α-cristobalite SiO₂(101) with a surface NH₂ density of 4.9 nm⁻², band of the rock of NH2 bonded to Si (mixed with the motion of the slab's own bonds; Si-N stretch of NH2 bonded to Si; 4 modes per cell) at the reacting site after the step N-H* + HfCl4 → N-HfCl3* + HCl, 1.6 nm² cell by rev-vdW-DF2 (remark: not checked against measurements; one of several forms of this termination; the product may have lower forms) => infrared intensity (per cell, field normal to the surface) 74 km/mol